Calculated properties

SOGGA11 predicts that Ga-site Li (LiGa) in Ta$_{2}$GaC MAX phase (1 out of 8) (remark: doubtful: it includes the strain energy of another functional's geometry) has a ΔE$_{sub}$ of 0.53 eV.
r²SCAN+SOC predicts that monoclinic Pt$_{5}$P$_{2}$(001) surface (space group C2/c, #15) (d$_{slab}$ = 3.7 Å) has a work function Φ of 5.00 eV.
r²SCAN gives tetragonal BaMgAu(100) surface (space group P4/nmm, #129) (d$_{slab}$ = 13.4 Å) a work function Φ of 2.80 eV.
vdW-DF3-opt1 gives monoclinic Cs$_{2}$SnZn$_{2}$Te$_{4}$(010) surface (space group C2/m, #12) (d$_{slab}$ = 9.0 Å) an E$_{vac}$ − E$_{CBM}$ of 3.05 eV.